r2SCAN+rVV10 predicts that trigonal SrSn2TeSe2 (P-3m1, no. 164) has a shear modulus G of 28 GPa and a tensile modulus of 71 GPa.

r2SCAN+rVV10 gives monoclinic Ag3Al5S9 (C2, no. 5) a shear modulus G of 21 GPa and a tensile modulus of 55 GPa.

DFT-r2SCAN gives Ta4C5 (I4/m) a shear modulus G of 172 GPa and a tensile modulus of 424 GPa.

DFT-r2SCAN gives LiCuCdGeS4 (I-4) a shear modulus G of 23 GPa and a tensile modulus of 61 GPa.